[ωB97X-D3(BJ)] product complex of the gas-phase protolysis Ta((CH3)3CN)(N(CH3)2)3 + N2H4 → Ta((CH3)3CN)(N(CH3)2)2(NH2NH) + HN(CH3)2, spin-zero state: Ta–N separation for the bond that undergoes scission in the reaction = 2.44 Å, Mayer bond order of the Ta–N bond broken in the reaction = 0.27, H–N separation for the bond that undergoes scission in the reaction = 2.74 Å, Mayer bond order of the H–N bond broken in the reaction = 0.00, Ta–N distance (bond formed in the reaction) = 2.09 Å, MBO(Ta–N) for the bond formed during the reaction = 1.20
[B3LYP-D4/C-PCM] third transition state in the aqueous cleavage of the Ta-N bond of TaO(OH)2-NHTaO(OH)2 (a cluster model of the oxidised surface of a nitride of Ta) by H2O2 (keeping its O-O bond), 3 further explicit waters, etchant at 1 mol/L, a path on which the metal first binds the new group; at this point: Ta-N breaks: internuclear distance of the scissile Ta–N bond to the leaving group = 3.029 Å, imaginary frequency magnitude = 87 cm^-1
[ωB97X-D3(BJ)] intermediate of the gas-phase ligand exchange Ta(N(CH3)2)5 + AlH(CH3)2 → TaH(N(CH3)2)4 + Al(N(CH3)2)(CH3)2, S = 0, new bonds formed and old bonds not yet broken: Ta–N separation for the bond that undergoes scission in the reaction = 2.33 Å, Mayer bond order of the Ta–N bond broken in the reaction = 0.43, Al–H separation for the bond that undergoes scission in the reaction = 1.68 Å, Mayer bond order of the Al–H bond broken in the reaction = 0.53, Ta–H distance (bond formed in the reaction) = 1.99 Å, MBO(Ta–H) for the bond formed during the reaction = 0.34